Computed values

Formula & Case & Theory & Remark & Minimum barrier for a single hop converting M–H to hydroxyl, q = -1 [eV] \\
\hline
interstitial H in amorphous InGaZnO4 of low density (5.53 g/cm³) & mean over sites & HISS & a learned potential made the glass; not checked against measurements; only 11 of 32 sites gave a value; in r2SCAN it would probably ionise first at some sites; a larger cell would probably lower r2SCAN's barrier at some sites & 1.36 \\